With GGA-PBEsol, we obtain for trigonal In5Al3P5As3 (space group P3m1) a formation energy of -0.3 eV/atom.
Calculations on rhombohedral Ga2AlBAs4 (space group R3m) with r2SCAN+SOC yield a formation energy of -0.3 eV/atom.
With r2SCAN+SOC, we obtain for tetragonal intermetallic Zr3Sc2Zn (space group P4/mmm) a formation energy of -0.1 eV/atom.
Calculations on orthorhombic Na4Au2PSb (space group Amm2) with GGA-PBEsol yield a formation energy of -0.4 eV/atom.
Calculations on monoclinic yttrium aluminum telluride (YAlTe3) (space group P21/m) with SCAN (remark: doubtful: it includes the strain energy of another functional's geometry) yield a formation energy of -1.0 eV/atom.
Calculations on rhombohedral InGaNSb (space group R3m) with HSE06 hybrid DFT yield a formation energy of 0.1 eV/atom.
Calculations on Nb3W5 (space group Im-3m) with PET-OMat-S (machine-learned potential) yield a formation energy of 0.0 eV/atom.
With r2SCAN meta-GGA, we obtain for trigonal potassium thallium oxide (KTlO2) (space group P-3m1) a formation energy of -1.2 eV/atom.
With GGA-PBEsol, we obtain for tetragonal lithium sodium molybdenum selenide (LiNaMoSe4) (space group I-4) a formation energy of -0.5 eV/atom.
With GGA-PBEsol, we obtain for tetragonal intermetallic Ti2Mn2Al3Ga (space group I4mm) a formation energy of -0.3 eV/atom.
Calculations on trigonal strontium rhodium arsenide (SrRh2As2) (space group P3221) with GGA-PBEsol yield a formation energy of -0.8 eV/atom.
With rVV10, we obtain for Al2Te2BrI (space group Cm) a formation energy of -0.8 eV/atom.
With RPA@PBEsol, we obtain for L12 HfPt3 (space group Pm-3m) (remark: doubtful: it includes the strain energy of another functional's geometry) a formation energy of -1.1 eV/atom. In the lab, HfPt3 (P63/mmc) shows a formation enthalpy of -513 kJ/mol (298 K).
Calculations on orthorhombic intermetallic ZrPd3Au2 (space group Cmmm) with GGA-PBEsol yield a formation energy of -0.6 eV/atom.
Calculations on Hf2NbAu (space group P4/mmm) with PET-MAD-S 1.6 (machine-learned potential) yield a formation energy of -0.3 eV/atom.
Calculations on NiCu4 (space group I4/m) with PET-OMat-S (machine-learned potential) yield a formation energy of 0.0 eV/atom.
Calculations on monoclinic Sn2Si3C3 (space group Pm) with r2SCAN meta-GGA yield a formation energy of 0.4 eV/atom.
Calculations on W3Se2Te4 (space group P3m1) with HSE06 hybrid DFT (remark: doubtful: it includes the strain energy of another functional's geometry) yield a formation energy of -0.3 eV/atom.
With r2SCAN meta-GGA, we obtain for Zr2W2C3 (space group R-3m) a formation energy of -0.6 eV/atom.
Calculations on trigonal titanium tantalum nitride (Ti5TaN6) (space group P-3m1) with DFT-LDA (remark: doubtful: it includes the strain energy of another functional's geometry) yield a formation energy of -2.0 eV/atom.
With GGA-PBEsol, we obtain for L21 MgSnNi2 a formation energy of -0.3 eV/atom.
Calculations on tetragonal intermetallic BaSr2CaPt (space group P4/mmm) with MS2 (remark: doubtful: it includes the strain energy of another functional's geometry) yield a formation energy of -0.3 eV/atom.
With HSE06 hybrid DFT, we obtain for monoclinic francium gallium bismuth oxide (Fr2Ga2Bi2O) (space group C2/m) a formation energy of -0.7 eV/atom.
With TM, we obtain for BaSr2Cu3O6 (space group C2/m) (remark: doubtful: it includes the strain energy of another functional's geometry) a formation energy of -1.8 eV/atom.